First-principles data

formula & space group & case & theory & remark & result \\
\hline
m-ZrO2 & - & complex of Mg replacing Zr and Ta replacing Zr, q = 0, S = 1/2, approximately C1 symmetry & HSE06 & this charge is never the stable one & summed spin population Σρ(Mg) 0.00 electrons; summed spin population Σρ(O) 1.03 electrons; summed spin population Σρ(Ta) 0.00 electrons; summed spin population Σρ(Zr) -0.03 electrons \\
MgO & Fm-3m & Re on Mg's site, charge +3, spin 1, about D4h symmetry & PBEsol on HSE06 geometries & - & summed spin population Σρ(Mg) 0.04 electrons; summed spin population Σρ(O) 0.61 electrons; summed spin population Σρ(Re) 1.34 electrons \\